cubic AmNaCs2Br6 (space group Fm-3m) by r2SCAN+rVV10 → ⟨V_Bader⟩(Cs) 41.8 Å3, ⟨V_Bader⟩(Na) 8.8 Å3, ⟨V_Bader⟩(Am) 20.1 Å3, ⟨V_Bader⟩(Br) 41.7 Å3
C6H6N4S4 (space group C2/c) by r2SCAN+rVV10 → ⟨V_Bader⟩(C) 9.0 Å3, ⟨V_Bader⟩(H) 6.2 Å3, ⟨V_Bader⟩(N) 14.1 Å3, ⟨V_Bader⟩(S) 24.7 Å3
hexagonal K3Bi (space group P63/mmc) by r2SCAN+rVV10 → ⟨V_Bader⟩(K) 28.5 Å3, ⟨V_Bader⟩(Bi) 88.9 Å3
monoclinic NiSrIO6 (space group C2) by r2SCAN → ⟨V_Bader⟩(Sr) 17.6 Å3, ⟨V_Bader⟩(Ni) 7.6 Å3, ⟨V_Bader⟩(I) 8.6 Å3, ⟨V_Bader⟩(O) 14.5 Å3
rhombohedral Sc2O3 (space group R-3c) by r2SCAN → ⟨V_Bader⟩(Sc) 8.5 Å3, ⟨V_Bader⟩(O) 13.8 Å3
monoclinic NpAc2LiS6 (space group P2_1/c) by r2SCAN → ⟨V_Bader⟩(Li) 3.7 Å3, ⟨V_Bader⟩(Ac) 24.5 Å3, ⟨V_Bader⟩(Np) 17.5 Å3, ⟨V_Bader⟩(S) 29.5 Å3
triclinic Pt5Pd2P2 (space group P-1) by r2SCAN → ⟨V_Bader⟩(Pd) 14.8 Å3, ⟨V_Bader⟩(Pt) 17.1 Å3, ⟨V_Bader⟩(P) 11.0 Å3
alpha-OsP4 (space group P2_1/c) by r2SCAN → ⟨V_Bader⟩(Os) 16.9 Å3, ⟨V_Bader⟩(P) 15.2 Å3
monoclinic C18H17N3O (space group P2_1/m) by r2SCAN+rVV10 → ⟨V_Bader⟩(C) 9.8 Å3, ⟨V_Bader⟩(H) 6.4 Å3, ⟨V_Bader⟩(O) 20.6 Å3, ⟨V_Bader⟩(N) 14.0 Å3
monoclinic Ga2InAu2 (space group P2_1/m) by r2SCAN → ⟨V_Bader⟩(Au) 24.3 Å3, ⟨V_Bader⟩(In) 18.5 Å3, ⟨V_Bader⟩(Ga) 16.8 Å3
orthorhombic Ta3LiO8 (space group Pmma) by r2SCAN → ⟨V_Bader⟩(Li) 3.6 Å3, ⟨V_Bader⟩(Ta) 9.1 Å3, ⟨V_Bader⟩(O) 14.5 Å3
monoclinic CeKRb2F6 (space group P2_1/c) by r2SCAN+U → ⟨V_Bader⟩(Rb) 27.4 Å3, ⟨V_Bader⟩(K) 19.6 Å3, ⟨V_Bader⟩(Ce) 18.3 Å3, ⟨V_Bader⟩(F) 19.1 Å3
NaCl-type RbI by r2SCAN+rVV10 → ⟨V_Bader⟩(Rb) 30.8 Å3, ⟨V_Bader⟩(I) 64.5 Å3
orthorhombic GaZn5Ir2 (space group Immm) by r2SCAN → ⟨V_Bader⟩(Ir) 20.9 Å3, ⟨V_Bader⟩(Zn) 13.8 Å3, ⟨V_Bader⟩(Ga) 13.8 Å3
SrMgAg2Ge (space group Imm2) by r2SCAN → ⟨V_Bader⟩(Sr) 20.3 Å3, ⟨V_Bader⟩(Mg) 7.8 Å3, ⟨V_Bader⟩(Ag) 28.5 Å3, ⟨V_Bader⟩(Ge) 30.4 Å3
KNa2NiO2 (space group P21/c) by r2SCAN → ⟨V_Bader⟩(K) 20.6 Å3, ⟨V_Bader⟩(Na) 8.9 Å3, ⟨V_Bader⟩(Ni) 22.7 Å3, ⟨V_Bader⟩(O) 18.7 Å3
rhombohedral Rh2MgK2O6 (space group R-3) by r2SCAN → ⟨V_Bader⟩(K) 18.2 Å3, ⟨V_Bader⟩(Mg) 4.6 Å3, ⟨V_Bader⟩(Rh) 11.1 Å3, ⟨V_Bader⟩(O) 13.7 Å3
monoclinic GaRu2La2 (space group C2/c) by r2SCAN → ⟨V_Bader⟩(La) 22.5 Å3, ⟨V_Bader⟩(Ru) 23.1 Å3, ⟨V_Bader⟩(Ga) 19.1 Å3
tetragonal Ni9CoV2 (space group P4/mmm) by r2SCAN → ⟨V_Bader⟩(V) 9.0 Å3, ⟨V_Bader⟩(Co) 10.6 Å3, ⟨V_Bader⟩(Ni) 11.2 Å3
monoclinic PO2 (space group P2_1/m) by r2SCAN+rVV10 → ⟨V_Bader⟩(P) 7.5 Å3, ⟨V_Bader⟩(O) 14.3 Å3
V6SiC3 (space group P21/m) by r2SCAN → ⟨V_Bader⟩(V) 9.6 Å3, ⟨V_Bader⟩(Si) 16.7 Å3, ⟨V_Bader⟩(C) 11.2 Å3
triclinic C12H17PS (space group P1) by r2SCAN+rVV10 → ⟨V_Bader⟩(C) 10.4 Å3, ⟨V_Bader⟩(H) 6.9 Å3, ⟨V_Bader⟩(P) 7.8 Å3, ⟨V_Bader⟩(S) 35.9 Å3
orthorhombic AlLi3As2 (space group Ibam) by r2SCAN → ⟨V_Bader⟩(Li) 4.0 Å3, ⟨V_Bader⟩(Al) 7.2 Å3, ⟨V_Bader⟩(As) 44.0 Å3
orthorhombic RuMn3 (space group Immm) by r2SCAN → ⟨V_Bader⟩(Mn) 12.2 Å3, ⟨V_Bader⟩(Ru) 18.7 Å3
monoclinic Pt4Pd3Mo2 (space group C2/m) by r2SCAN → ⟨V_Bader⟩(Mo) 12.6 Å3, ⟨V_Bader⟩(Pd) 14.3 Å3, ⟨V_Bader⟩(Pt) 16.7 Å3
orthorhombic GeOF2 (space group Pnna) by r2SCAN+rVV10 → ⟨V_Bader⟩(Ge) 7.7 Å3, ⟨V_Bader⟩(O) 16.5 Å3, ⟨V_Bader⟩(F) 16.3 Å3
YFeO3 (space group P63cm) by r2SCAN+U → ⟨V_Bader⟩(Y) 11.9 Å3, ⟨V_Bader⟩(Fe) 9.1 Å3, ⟨V_Bader⟩(O) 13.9 Å3
hexagonal SnGa3In3 (space group P6_3/m) by r2SCAN → ⟨V_Bader⟩(In) 24.6 Å3, ⟨V_Bader⟩(Ga) 20.6 Å3, ⟨V_Bader⟩(Sn) 27.4 Å3
orthorhombic PbSrO3 (space group Pnma) by r2SCAN → ⟨V_Bader⟩(Sr) 16.6 Å3, ⟨V_Bader⟩(Pb) 13.7 Å3, ⟨V_Bader⟩(O) 14.5 Å3
antifluorite Na2S (space group Fm-3m) by r2SCAN → ⟨V_Bader⟩(Na) 10.2 Å3, ⟨V_Bader⟩(S) 48.3 Å3
monoclinic Ga2InBa2As4 (space group C2/m) by r2SCAN+rVV10 → ⟨V_Bader⟩(Ba) 28.2 Å3, ⟨V_Bader⟩(In) 20.6 Å3, ⟨V_Bader⟩(Ga) 16.4 Å3, ⟨V_Bader⟩(As) 31.6 Å3
orthorhombic Ag2SrSiSe4 (space group I222) by r2SCAN+rVV10 → ⟨V_Bader⟩(Ag) 21.4 Å3, ⟨V_Bader⟩(Sr) 20.1 Å3, ⟨V_Bader⟩(Si) 8.1 Å3, ⟨V_Bader⟩(Se) 31.4 Å3